SevenNet-l3i5 (machine-learned potential) predicts that CuTi (R$\bar{3}$m, #166) (remark: without LO-TO splitting) has an ω$_{max}$(Γ) of 172 1/cm.
PET-OMat-S (machine-learned potential) predicts that Bi$_2$LaLi$_3$ (P$\bar{3}$m1, #164) (remark: without LO-TO splitting) has an ω$_{max}$(Γ) of 338 1/cm.